DFT-r2SCAN run on CsZnI3 (C2/m) finished: directional harmonic mean hole mass ⟨1/m_h*⟩⁻¹ = 0.948 m_e
MACE-MPA-0 (machine-learned potential) run on rhombohedral BiSnCa2O6 (R3), neutral V_Ca (site 1 of 2), 30-atom supercell, referenced to the pure elements finished: defect formation energy = 7.68 eV
HSE03 run on hexagonal Mo2TaC (P63/mmc) finished: theoretical band-gap energy = 0.00 eV
DFT-PBEsol run on tetragonal AuPtSr2N (P4/mmm), neutral Au_Sr, supercell of 30 atoms finished: DOS within ~0.4 eV of E_F = 0.406 states/eV per atom
DFT-PBEsol run on orthorhombic AuCa2Sr (Pnma) finished: DOS within ~0.4 eV of E_F = 0.930 states/eV per atom
DFT-HSE06 run on rhombohedral Pt3Co (R-3m), (11-20)-oriented surface, film thickness 6.8 Å finished: vacuum work function = 4.83 eV
DFT-PBEsol run on rhombohedral Au3RbSi (R3m), (11-20)-oriented surface, film thickness 6.8 Å finished: nearest-neighbor distance averaged over all atoms = 2.580 Å, height difference between the highest and lowest nuclei in the film = 6.990 Å, min. internuclear distance = 2.343 Å
r²SCAN+rVV10 run on orthorhombic CoNbSi (Pnma) finished: enthalpy of formation = -0.72 eV/atom
DFT-r2SCAN run on tetragonal BeGeSb2 (I-42d), Ga_Ge, 1/10 substitution finished: lattice parameter a = 5.867 Å, unit cell dimension c = 11.77 Å, ⟨d⟩ from the doped site to its 4 NNs = 2.633 Å, lattice volume change on a per-atom basis = -0.201 %
DFT-PBEsol run on rhombohedral SnGe3Si10 (R3m) finished: DOS within ~0.4 eV of E_F = 0.106 states/eV per atom
DFT-r2SCAN run on cubic Ra2Si (Fm-3m) finished: enthalpy of formation = -0.26 eV/atom
DFT-r2SCAN run on HfMoN2 (Pnma), (100) surface, 13.6 Å film finished: surface energy γ = 3.21 J/m2
MACE-MPA-0 (machine-learned potential) run on hexagonal CaSO4 (calcium sulphate) (P6422), Y_Ca, 1/6 substitution finished: ΔE_sub = -0.72 eV
r²SCAN+SOC run on hexagonal SnAgLu (P63mc) (remark: doubtful: it includes the strain energy of another functional's geometry) finished: enthalpy of formation = -0.56 eV/atom
DFT-PBEsol run on monoclinic Ga8P2As3Sb3 (Pm), neutral V_Ga (site 4 of 8), 32-atom supercell, referenced to the pure elements (remark: doubtful) finished: defect formation energy = 2.40 eV
DFT-r2SCAN run on monoclinic Cr2NbWC3 (Cm) (remark: doubtful) finished: DOS within ~0.4 eV of E_F = 0.619 states/eV per atom, spin polarisation in the vicinity of the Fermi level = 14.48 %, maximum spin magnetic moment on a single atom = 1.925 μ_B